First-principles data

Q: What does rev-vdW-DF2 give for Cl-precovered Mo(110) (8.9 Cl per nm²) with adsorbed HCO (lateral cell area: 1.12 nm²)?
A: The closest C(ads)–Mo(surf) contact is 2.14 Å, the closest O(ads)–Mo(surf) contact is 2.06 Å, the C–H bond distance in the adsorbate is 1.10 Å and the C–O bond distance in the adsorbate is 1.41 Å.